Crystal & Case & Method & Remark & Result \\
\hline
rearranged form of amorphous HfO2 with F, then modified (O replaced by 2 F: 5.0 per nm²) & recoil ejection of HfF5 from the surface, kick along the outward normal to the group HfF5 as a whole with ligands that it shared with its neighbours, which has 2 Hf-F and 4 F-Hf bonds to the surface and whose Hf lies 1.82 Å below the highest atom, 1.19 nm² cell at 0 K & HSE06 on r²SCAN geometries & not checked against measurements; a learned potential made the glass & frozen-atom removal energy (to take neutral HfF5 far away with every atom frozen) 14.44 eV \\
initially clean Al(111) surface with F at a coverage of 3.6 × 10¹⁴ cm⁻² & recoil ejection of F from the surface, kick along the outward normal to the F atom, which has 1 F-Al bond to the surface and is outermost, 0.83 nm² cell at 0 K & r2SCAN & this method missed its lab check on differences between elements' cohesive energies & frozen-atom removal energy (to take neutral F far away with every atom frozen) 6.55 eV \\
rearranged form of amorphous Al2O3 with OH, then modified (OH replaced by F: 3.6 per nm²) & recoil ejection of AlF from the surface, kick along the outward normal to the group AlF as a whole with ligands that it shared with its neighbours, which has 4 Al-O and 1 F-Al bonds to the surface and whose Al lies 2.39 Å below the highest atom, 1.11 nm² cell at 0 K & HSE06 on r²SCAN geometries & not checked against measurements; a learned potential made the glass & frozen-atom removal energy (to take neutral AlF far away with every atom frozen) 13.73 eV \\
α-cristobalite SiO2(101) with a single-silanol density of 4.9 nm⁻², plus 0.6 HF/nm² & recoil ejection of F from the surface, kick along the outward normal to the F atom, which has 1 F-Si bond to the surface and lies 1.62 Å below the highest atom, 1.63 nm² cell at 0 K & RPBE on r²SCAN geometries & not checked against measurements & frozen-atom removal energy (to take neutral F far away with every atom frozen) 6.77 eV \\
O-substituted TiN(100) (8.4 O per nm² on N sites), initially bare & recoil ejection of TiO from the surface, kick along the outward normal to the group TiO as a whole with ligands that it shared with its neighbours, which has 2 Ti-N, 2 Ti-O and 4 O-Ti bonds to the surface and whose Ti lies 0.36 Å below the highest atom, 0.71 nm² cell at 0 K & PBEsol on r²SCAN geometries & not checked against measurements & frozen-atom removal energy (to take neutral TiO far away with every atom frozen) 11.63 eV \\
initially bare Cu(111), then modified (added H: 4.6 per nm²) & recoil ejection of CuH from the surface, kick along the outward normal to the group CuH as a whole with ligands that it shared with its neighbours, which has 9 Cu-Cu, 1 Cu-H and 2 H-Cu bonds to the surface and whose Cu lies 0.91 Å below the highest atom, 0.66 nm² cell at 0 K & PBEsol on r²SCAN geometries & the same calculation in r2SCAN missed its lab check on differences between elements' cohesive energies & frozen-atom removal energy (to take neutral CuH far away with every atom frozen) 5.21 eV \\
Si(111), with one H on each top Si atom, then modified (added H: 6.9 per nm²) & recoil ejection of H from the surface, kick along the outward normal to the H atom, which has 1 H-Si bond to the surface and is outermost, 1.15 nm² cell at 0 K & r2SCAN & this method missed its lab check on differences between elements' cohesive energies & frozen-atom removal energy (to take neutral H far away with every atom frozen) 3.82 eV \\
Si0.5Ge0.5(100)-(2×1), with one H on each dimer atom, then modified (H replaced by Cl: 0.8 per nm²) & recoil ejection of SiCl from the surface, kick along the outward normal to the group SiCl as a whole, which has 3 Si-Ge bonds to the surface and whose Si lies 1.94 Å below the highest atom, 1.22 nm² cell at 0 K & r2SCAN & not checked against measurements & frozen-atom removal energy (to take neutral SiCl far away with every atom frozen) 5.85 eV \\
initially bare W(110), then modified (added Cl: 4.7 per nm²) & recoil ejection of WCl2 from the surface, kick along the outward normal to the group WCl2 as a whole with ligands that it shared with its neighbours, which has 10 W-W and 4 Cl-W bonds to the surface and whose W lies 1.83 Å below the highest atom, 0.85 nm² cell at 0 K & r2SCAN & this method missed its lab check on differences between elements' cohesive energies & frozen-atom removal energy (to take neutral WCl2 far away with every atom frozen) 12.25 eV \\
bare Ge(111), with adatoms and rest atoms (2×2) & recoil ejection of Ge from the surface, kick along the outward normal to the Ge atom, which has 4 Ge-Ge bonds to the surface and is outermost, 1.66 nm² cell at 0 K & RPBE on r²SCAN geometries & the same calculation in r2SCAN missed its lab check on differences between elements' cohesive energies & frozen-atom removal energy (to take neutral Ge far away with every atom frozen) 4.40 eV \\